Computed values

Task: estimate the GGA-PBE result for orthorhombic SnPb$_3$Se$_4$ in Cmmm (-0.75% biaxial strain in the (001) plane).
Answer: energy relative to the unstrained cell 0.965 meV/atom and mean in-plane stress, positive in tension -0.654 GPa